Computed values

r2SCAN+rVV10 gives a Cl atom (bonded to Si, and to Ta of the surface; one of 3 alike) of intact adsorbed SiHCl3 on TaN(100) (cubic, clean, distorted) (at a coverage of 0.65/nm²) (remark: the thin slab distorts; the surface is metastable, as it has a lower form; partly dissociated, with a bond stretched by over 18%; at best metastable, as a reacted form is lower) a Cl–Si bond length of 2.41 Å, a distance from adsorbate Cl to the bonded surface Ta atom of 2.52 Å and a vertical distance above the highest heavy atom of the adsorbate-free surface of 1.9 Å.